Calculated properties

r2SCAN with half a core hole gives an O atom (neighbours Ga at 1.82 Å (which has 4 O), Ga at 1.95 Å (5 O), Ga at 1.98 Å (5 O)) in a-In–Ga–Zn–O with cation ratio In:Ga:Zn = 1:2:1 (defect-free, quenched sample 8, 1 eV broadening, energy scale calibrated to ZnO's measured peak) (remark: not checked against measurements; a learned potential made the glass) a maximum cross-section σ_max of the 1st of 3 O K-edge absorption peaks of 1.09 Mb, a X-ray absorption cross-section σ at the 2nd of 3 O K-edge peaks of 0.97 Mb and a σ_peak (O K-edge XAS, peak 3 of 3) of 0.99 Mb.